| formula | symmetry | case | functional | result |
|---|---|---|---|---|
| Pt1 Ru2 Ti3 | P4/mmm, no. 123 | - | PBEsol | formation energy -0.75 eV per atom |
| (100) Fe1 Zr3 surface | Cmcm, no. 63 | film thickness 8.1 Å | r2SCAN | calculated energy band gap 0.00 eV |